Calculated properties

| Crystal | Space group | System | Theory | Near-Fermi-level density of states (DOS, window half-width ≈ 0.4 eV) [states/eV per atom] |
|---|---|---|---|---|
| AsB₄Ga₂N₅ | P3m1, #156 | on the lattice of Ga2B4N5P | LDA | 0.235 |
| NbPt₁₄V | P1̄, #2 | - | HSE | 0.590 |
| In2BiSe | Cmmm | - | GGA-PBEsol | 0.356 |
| AuIn₂ | Pnma, #62 | -3% biaxial strain in the (001) plane | OFR2 | 0.363 |